Calculations on orthorhombic Cu₂SrO₃ (space group Cmmm) (gap: own, wavelength: 589, thickness: 500) with r2SCAN with independent particles and r2SCAN's gap yield a linear absorption coefficient at a wavelength of 589 nm of 27.52 per μm, a photovoltaic efficiency limit for an absorber thickness of 500 nm of 23.3 % and an independent-particle electronic dielectric constant of 8.83.